When a C atom (bonded to 2 H, C and Al, and to Zn of the surface) of intact adsorbed AlEt3 on pristine surface of amorphous InGaZnO<sub>4</sub> (coverage 0.86 per nm²) is calculated with r2SCAN on r2SCAN+rVV10 geometries (remark: one small patch, and a learned potential made the glass; at best metastable, as a reacted form is lower), the Bader charge of C (ground state) is -0.50 e, the Bader charge of C (with the core hole, counting its charge) is -1.24 e and the adsorbate's gain of Bader electrons with the core hole (which overstates the charge transfer) is 0.29.
When B-doped 3C-SiC (F-43m) with 6.25% of the Si sites substituted (3.0×10²¹ cm⁻³) (periodic array of neutral dopants, at the undoped r2SCAN lattice, no spin-orbit coupling) is calculated with TASK on r2SCAN geometries (remark: the same calculation in HSE06 missed its lab check), the calculated change in the band gap on doping (between the host-like band edges) is -0.009 eV.
We ran harmonic transition-state theory on optB88-vdW//rev-vdW-DF2 on H loss from SiH<sub>2</sub>OH* to give SiHOH* and H* on the Si-terminated (10-11) facet of hexagonal-phase MoSi<sub>2</sub> (remark: the same calculation in rev-vdW-DF2 missed its lab check on barriers; no saddle was found on the path) and found that its log10 of the backward rate constant in s⁻¹ (300 °C, per site at unit coverages) is 9.4.
When a missing O atom in ordered Hf<sub>0.5</sub>Zr<sub>0.5</sub>O<sub>2</sub> (Pc) (polar orthorhombic phase, Hf and Zr in alternate (001) planes, charge -1, spin 1/2, on the O site with 2 Hf and 2 Zr at a mean 2.19 Å, about C1 symmetry, nucleus: Hf with 6 O at 2.04 to 2.23 Å, 3.39 Å from the atom with the most spin) is calculated with DFT-HSE06 (remark: hardly checked against measurements for such a metal; the isotropic part lacks core polarization), the principal ¹⁷⁷Hf hyperfine value (smallest in size) is 54.0 MHz, the principal ¹⁷⁷Hf hyperfine value (middle in size) is 57.6 MHz and the principal ¹⁷⁷Hf hyperfine value (largest in size) is 70.8 MHz.
When the RuF<sub>2</sub>* + H* → RuF* + HF* step on the (0001) surface of Ru is calculated with r2SCAN+rVV10//rev-vdW-DF2 (remark: this method puts whole depositions too far uphill), the reaction energy (each species adsorbed separately) is 0.53 eV.
We ran CCSD(T)//ωB97X-D3(BJ) on the reaction CrO<sub>2</sub>Br(g) + e⁻ → CrOBr⁻(g) + O(g) (remark: not checked against measurements; a large triples correction; spin-contaminated) and found that its thermochemical threshold energy at 0 K is 2.89 eV.
We ran r2SCAN+rVV10 on the reaction benzotriazole → C6H5N3* (with its ring open) on Cu (111), bare (0.88 nm² cell) (remark: this method missed its lab check on barriers) and found that its activation barrier (from the adsorbed state) is 1.10 eV and its transition-state energy (relative to the separated reactants) is -0.01 eV.
When an O atom (bonded to 3 In and 1 Ga; 3.48 Å from the defect) at an O vacancy holding two H (charge +2; as one H on metal and a hydroxyl; the missing O was bonded to 1 In and 2 Ga; nearest metals Ga at 1.7 Å, Ga at 2.2 Å, In at 2.4 Å, In at 3.2 Å and Ga at 3.4 Å) in amorphous In-Ga-O with In:Ga = 3:1 is calculated with HSE06 on r2SCAN geometries (remark: such values missed their lab check; a learned potential made the glass; includes a lasting rearrangement of the glass), the quadrupole coupling C_Q of ¹⁷O is 1.97 MHz.